{"compound": "BiSbS3", "space_group": "Cm, #8", "system": "substitutional lead impurity at the bismuth site (Pb_{Bi}) (3-fold site), 1 of 6 replaced", "method": "PBE+D3(BJ)", "remark": "doubtful: the moment doesn't fit the electron count, so bands are partly filled on this k-mesh", "net spin magnetization integrated over the cell [μ_B]": 0.743, "maximum local spin moment [μ_B]": 0.079}
{"compound": "WMoTe4", "space_group": "P-3m1, #164", "system": "substitutional bismuth impurity at the tellurium site (Bi_{Te}) (site 3 of 4), 1 of 24 replaced", "method": "r2SCAN meta-GGA", "remark": "doubtful", "net spin magnetization integrated over the cell [μ_B]": 0.378, "maximum local spin moment [μ_B]": 0.054}
{"compound": "MgCd2ZnS4", "space_group": "P3m1, #156", "system": "neutral missing zinc atom (v_{Zn}), 32-site supercell", "method": "GGA-PBE", "remark": "doubtful: the moment doesn't fit the electron count, so bands are partly filled on this k-mesh", "net spin magnetization integrated over the cell [μ_B]": 0.603, "maximum local spin moment [μ_B]": 0.184}
{"compound": "wurtzite indium phosphide", "system": "neutral missing phosphorus atom (v_{P}), 36-site supercell", "method": "HSE06+D3(BJ)", "remark": "doubtful", "net spin magnetization integrated over the cell [μ_B]": 1}
{"compound": "NbCoPb", "space_group": "F-43m", "system": "Mo substituting for Nb, 1 in 8", "method": "GGA-PBEsol", "remark": "doubtful", "net spin magnetization integrated over the cell [μ_B]": 0.246, "maximum local spin moment [μ_B]": 0.025}
{"compound": "W2MoS6", "system": "substitutional bismuth impurity at the tungsten site (Bi_{W}) (site 1 of 2) in a sheet, Bi doping level: 16.7%", "method": "DFT-LDA", "remark": "doubtful: the moment doesn't fit the electron count, so bands are partly filled on this k-mesh", "net spin magnetization integrated over the cell [μ_B]": 0.746, "maximum local spin moment [μ_B]": 0.129}
{"compound": "3C-silicon carbide", "space_group": "F-43m, #216", "system": "substitutional phosphorus impurity at the carbon site (P_{C}), 1 of 16 replaced", "method": "DFT-LDA", "remark": "doubtful", "net spin magnetization integrated over the cell [μ_B]": 0.000, "maximum local spin moment [μ_B]": 0.000}
{"compound": "SrCaW2O8", "space_group": "I-4", "system": "Ta substituting for W (site 1 of 2), 1 in 4", "method": "GGA-PBEsol", "net spin magnetization integrated over the cell [μ_B]": 1, "maximum local spin moment [μ_B]": 0.153}
{"compound": "rhombohedral boron carbide", "system": "substitutional gallium impurity at the carbon site (Ga_{C}) (2-fold site), 1 of 12 replaced", "method": "GGA-PBEsol", "remark": "doubtful", "net spin magnetization integrated over the cell [μ_B]": 0.106, "maximum local spin moment [μ_B]": 0.011}
{"compound": "ZrSiC2", "space_group": "P63mc", "system": "neutral C vacancy (3-fold site), 32-atom cell", "method": "WC", "remark": "doubtful: the moment doesn't fit the electron count, so bands are partly filled on this k-mesh", "net spin magnetization integrated over the cell [μ_B]": 0.743, "maximum local spin moment [μ_B]": 0.122}
{"compound": "WMoSSe3", "space_group": "P3m1, #156", "system": "neutral antisite molybdenum on the sulfur sublattice (Mo_{S}), 24-site supercell", "method": "DFT-LDA", "net spin magnetization integrated over the cell [μ_B]": 2, "maximum local spin moment [μ_B]": 1.685}
{"compound": "GaAlO3", "space_group": "R32, #155", "system": "neutral missing aluminum atom (v_{Al}), 40-site supercell", "method": "GGA-PBEsol", "net spin magnetization integrated over the cell [μ_B]": 3, "maximum local spin moment [μ_B]": 0.323}
{"compound": "alpha-silicon nitride", "space_group": "P31c, #159", "system": "substitutional selenium impurity at the nitrogen site (Se_{N}) (site 3 of 4), 1 of 16 replaced", "method": "PBE+D3(BJ)", "net spin magnetization integrated over the cell [μ_B]": 1, "maximum local spin moment [μ_B]": 0.570}
{"compound": "scheelite-type lead molybdate", "system": "substitutional niobium impurity at the molybdenum site (Nb_{Mo}), 1 of 4 replaced", "method": "GGA-PBE", "remark": "doubtful", "net spin magnetization integrated over the cell [μ_B]": 0.481, "maximum local spin moment [μ_B]": 0.048}
{"compound": "Si4Ge3Sn", "space_group": "Pm", "system": "neutral Si interstitial, under +0.75% of biaxial strain in the (100) plane (on the ordered crystal's own axes), 32-atom cell", "method": "HSE06 hybrid DFT", "remark": "doubtful", "net spin magnetization integrated over the cell [μ_B]": 0.251, "maximum local spin moment [μ_B]": 0.040}
{"compound": "Sn3Ge3N8", "space_group": "Pm, #6", "system": "neutral missing germanium atom (v_{Ge}) (site 2 of 3), 28-site supercell", "method": "PBE+D3", "net spin magnetization integrated over the cell [μ_B]": 4, "maximum local spin moment [μ_B]": 1.033}
{"compound": "GaAl2As3", "space_group": "Cm, #8", "system": "neutral missing arsenic atom (v_{As}) (site 1 of 6), 36-site supercell", "method": "r2SCAN+rVV10", "remark": "doubtful", "net spin magnetization integrated over the cell [μ_B]": 0.445, "maximum local spin moment [μ_B]": 0.070}
{"compound": "MgS (magnesium sulfide)", "space_group": "P6_3mc, #186", "system": "substitutional aluminum impurity at the magnesium site (Al_{Mg}) (site 4 of 4), 1 of 24 replaced", "method": "GGA-PBEsol", "remark": "doubtful", "net spin magnetization integrated over the cell [μ_B]": 0.500, "maximum local spin moment [μ_B]": 0.025}
{"compound": "Sc2InGaO6", "space_group": "Cm, #8", "system": "substitutional nitrogen impurity at the oxygen site (N_{O}) (next to 1 Ga), 1 of 18 replaced", "method": "GGA-PBEsol", "net spin magnetization integrated over the cell [μ_B]": 1, "maximum local spin moment [μ_B]": 0.551}
{"compound": "HfVO4", "space_group": "Pmn2_1, #31", "system": "substitutional antimony impurity at the vanadium site (Sb_{V}), 1 of 4 replaced", "method": "GGA-PBE", "net spin magnetization integrated over the cell [μ_B]": 4, "maximum local spin moment [μ_B]": 1.014}
{"compound": "Sc3Al2N5", "space_group": "R-3m", "system": "neutral Sc vacancy (site 1 of 2), 40-atom cell", "method": "DFT-LDA", "net spin magnetization integrated over the cell [μ_B]": 1.027, "maximum local spin moment [μ_B]": 0.151}
{"compound": "GeSiO4", "space_group": "Pmmm, #47", "system": "substitutional boron impurity at the germanium site (B_{Ge}) (site 2 of 2), 1 of 6 replaced", "method": "PBE+D3(BJ)", "remark": "doubtful", "net spin magnetization integrated over the cell [μ_B]": 0.228, "maximum local spin moment [μ_B]": 0.034}
{"compound": "beta-tin nitride", "space_group": "P6_3/m, #176", "system": "substitutional carbon impurity at the nitrogen site (C_{N}) (site 1 of 2), C doping level: 6.25%", "method": "GGA-PBE", "net spin magnetization integrated over the cell [μ_B]": 1, "maximum local spin moment [μ_B]": 0.381}
{"compound": "Cd6S3SeTe2", "space_group": "P3m1", "system": "P substituting for Te (site 1 of 2), 1 in 6", "method": "GGA-PBE", "remark": "doubtful", "net spin magnetization integrated over the cell [μ_B]": 0.261, "maximum local spin moment [μ_B]": 0.038}